crystal; system; theory; remark; kiz (Maxwellian, Te = 2 eV) [m³/s]; kiz (Maxwellian, Te = 3 eV) [m³/s]; kiz (Maxwellian, Te = 5 eV) [m³/s]; kiz (Maxwellian, Te = 10 eV) [m³/s]
gaseous P(O)H2; name: dihydridooxophosphorus; binary-encounter-Bethe (BEB) theory on Hartree-Fock orbitals with an ωB97M-V threshold; not checked against measurements; 1e-16; 8.8e-16; 6e-15; 3.3e-14
gaseous HSCH2CH2SH; name: 1,2-ethanedithiol; binary-encounter-Bethe (BEB) theory on Hartree-Fock orbitals with an ωB97M-V threshold; not checked against measurements; 4.5e-16; 3.3e-15; 2e-14; 9.7e-14
gaseous Re(OH)4; name: tetrahydroxorhenium; binary-encounter-Bethe (BEB) theory on Hartree-Fock orbitals with an ωB97M-V threshold; "not checked against measurements; its ionization threshold is unsure; Hartree-Fock's electronic state may differ from DFT's"; 2e-16; 1.6e-15; 1.1e-14; 6.5e-14
gaseous Al2Cl6; name: aluminium trichloride dimer; binary-encounter-Bethe (BEB) theory on Hartree-Fock orbitals with an ωB97M-V threshold; not checked against measurements; 2.3e-16; 2.7e-15; 2.3e-14; 1.4e-13